| Formula | Symmetry | System | Method | Remark | Isotropic ²⁷Al hyperfine coupling a [MHz] | Axial ²⁷Al hyperfine coupling b (A∥ = a + 2b) [MHz] |
|---|---|---|---|---|---|---|
| Al1 N1 | - | C_N-Li_Al, charge 0, spin 1/2, about Cs symmetry, nucleus: Al with 3 N at 1.84 to 2.01 Å, 1 C at 1.90 Å and 2 Al at 2.53 Å, 1.9 Å from the atom with the most spin | HSE06 hybrid DFT | this charge is never the stable one; the isotropic part lacks core polarization | -33.7 | -0.61 |
| alpha-Al2O3 | R-3c | C on O's site next to C on O's site, charge +1, spin 1/2, about C1 symmetry, nucleus: Al with 5 O at 1.86 to 1.98 Å and 1 C at 2.04 Å, 2.04 Å from the atom with the most spin | DD-PBE0 on HSE06 geometries | the isotropic part lacks core polarization | 67.9 | 5.57 |